Compound, Symmetry, Case, Theory, Theoretical band gap [eV]
MgLi2SnTe4, "I-4, No. 82", pressurized to 2 GPa, WC, 1.09
Ti6InBi, "P-6m2, No. 187", -, HSE03, 0.00